DFT-r2SCAN run on yttrium bismuth oxide (Y₂BiO₂) (space group P3̄m1, #164) finished: calculated Eg = 0.00 eV; vs experimental value: Y2BiO2 (I4/mmm): band gap = 0 eV (a metal, no gap)
DFT-HSE06 run on CdB₆O₁₀ (space group P2₁3, #198) finished: calculated Eg = 6.01 eV
DD-RSH-CAM with spin-orbit coupling run on lithium strontium arsenide (LiSrAs) (space group P6̄m2, #187) finished: calculated Eg = 1.34 eV
HSE06+D3 run on PtRuP8F24 (space group R3m) finished: calculated Eg = 2.29 eV